K2Cu2MnTe4 [C2/m] | r2SCAN+rVV10 | net magnetic moment: 0.40 μB/atom
RhPt2Ge3 [R-3c] | r2SCAN | states at the Fermi level per eV per atom of its element (Rh 4d): 0.47 | states at the Fermi level per eV per atom of its element (Pt 5d): 0.25 | states at the Fermi level per eV per atom of its element (Ge 4s): 0.061 | states at the Fermi level per eV per atom of its element (Ge 4p): 0.38